{"formula": "OH-functionalized amorphous SiO2 at 4.1 OH/nm²", "case": "etch step (*O)2SiF2 + H(g) → (*O)SiF2• + *OH (H• breaking the Si-O back bond, from the O side; once the site has reacted with 1 HF), initial-state bond distances from one Si at the site: 1.57 and 1.58 Å to F, 1.60 and 1.61 Å to O, with the 1.61 Å bond breaking, surface cell of 1.45 nm²", "xc": "r2SCAN+rVV10", "remark": "this method missed its lab check on barriers; a lower path may exist; one patch of a glass that a learned potential made; one site of one small amorphous model; semilocal DFT tends to lower or remove radicals' barriers; the surface is metastable, as it has a lower form", "activation barrier (from the adsorbed state) [eV]": 1.39, "transition-state energy (relative to the separated reactants) [eV]": 1.35, "reverse barrier [eV]": 1.00, "overall barrier (largest rise from any state to a later one) [eV]": 1.39}
{"formula": "Si(110), with one F on each top Si atom", "case": "etch step (*Si)(*SiF)2SiF + HF(g) → (*Si)(*SiF)SiF2 + *SiHF (HF breaking the Si-Si chain bond), 1.25 nm² cell", "xc": "RPBE//r2SCAN+rVV10", "remark": "r2SCAN+rVV10 missed its lab check on barriers", "activation barrier (from the adsorbed state) [eV]": 2.00, "transition-state energy (relative to the separated reactants) [eV]": 2.06, "reverse barrier [eV]": 1.66, "overall barrier (largest rise from any state to a later one) [eV]": 2.06}
{"formula": "otherwise H-covered Si(110)", "case": "reaction SiCl3* + H* → SiCl2* + HCl(g) (elimination from an adsorbed fragment; the group's Cl leaves with the other site's H, and its Si atom bonds to that site) at two bonded surface atoms (Ge-SiCl3 and Ge-H), 1.25 nm² cell", "xc": "HSE06-D3(BJ)//r2SCAN+rVV10 with a ωB97M-V cluster correction", "remark": "not checked against measurements; the saddle may be that of another motion", "activation barrier [eV]": 2.83, "reverse barrier (from the adsorbed products) [eV]": 0.47}
{"formula": "a-HfO2 with an OH site density of 6.7 sites/nm²", "case": "reaction C6H12BO3* + H* → C6H13BO3 at a full inhibitor layer of pinacolborane (bound by HBpin + H* → BC6H12O2* + H2; 3.3 per nm²), surface cell area 1.19 nm²", "xc": "optB88-vdW//r2SCAN+rVV10", "remark": "r2SCAN+rVV10 missed its lab check on layers' densities and losses; one patch of a glass that a learned potential made", "activation barrier [eV]": 1.13, "reaction energy (to the adsorbed products) [eV]": 0.73, "reaction energy (to the separated products) [eV]": 2.34, "desorption energy of the gaseous product [eV]": 1.61}